Q: What does transition-state theory on r2SCAN+rVV10 (no better than guessing on published processes) give for the initial uptake of HfCl4 after the inhibitor pyridine (100 Pa; a layer with a one-molecule gap in each cell wherever it stays) on clean Cu(111) vs. amorphous SiO₂ with 4.1 OH/nm² (partial pressure of the precursor: 10 Pa) (remark: this method missed its lab check on sticking probabilities; first steps on ideal surfaces, not a film's selectivity; one patch of a glass that a learned potential made; the limits are for a further step that takes 1 s or no time; the slab has a lower form; this approach missed its lab check on selectivity; uptake on Cu(111) is rough)?
A: The lower limit of the common logarithm of the Cu(111)-to-SiO₂ uptake-rate ratio at 150 °C is -7.9, the lower limit of the common logarithm of the Cu(111)-to-SiO₂ uptake-rate ratio at 250 °C is -9.4, the lower limit of the common logarithm of the Cu(111)-to-SiO₂ uptake-rate ratio at 350 °C is -7.1, the upper limit of log10 of the uptake rate on Cu(111) over that on SiO₂ at 150 °C is 0.0, the upper limit of log10 of the uptake rate on Cu(111) over that on SiO₂ at 250 °C is 0.0 and the upper limit of log10 of the uptake rate on Cu(111) over that on SiO₂ at 350 °C is 0.0.